{"formula": "gallium nitride", "case": "B-As pair (B_Ga–As_N), charge +1, spin 1/2, about Cs symmetry, nucleus: Ga with 3 N at 1.92 to 1.93 Å and 1 As at 2.31 Å, 2.31 Å from the atom with the most spin, mean of 2 alike", "xc": "PBEsol on HSE06 geometries", "remark": "the isotropic part lacks core polarization", "A_iso(⁶⁹Ga) [MHz]": -22.1, "b(⁶⁹Ga) (axial hf term, A∥ = a + 2b) [MHz]": 3.90}
{"formula": "beta-gallium oxide", "case": "S-N pair (S_O–N_O), charge 0, spin 1/2, on the O site with 3 Ga at a mean 1.91 Å and the O site with 3 Ga at a mean 1.87 Å, about C1 symmetry, nucleus: Ga with 4 O at 1.83 to 1.86 Å, 3.29 Å from the atom with the most spin", "xc": "r2SCAN on HSE06 geometries", "remark": "this charge is never the stable one; the isotropic part lacks core polarization; in a test radical the isotropic part was over 25% off the all-electron value", "A_iso(⁶⁹Ga) [MHz]": -9.89, "b(⁶⁹Ga) (axial hf term, A∥ = a + 2b) [MHz]": 0.43}